Calculated properties

With GGA-PBE, we obtain for V6FeNi (No. 200) a V/N of 12.6 Å³/atom.

Calculations on Hf2ZrGeO8 (No. 3) with r2SCAN meta-GGA yield a V/N of 13.1 Å³/atom.